Computed values

SrCaTi2O6 in #121 was studied in HSEsol (remark: doubtful: it includes the strain energy of another functional's geometry), where its ΔE_mix vs. I4/mcm CaTiO3 and I4/mcm SrTiO3 equals 7.932 meV atom⁻¹.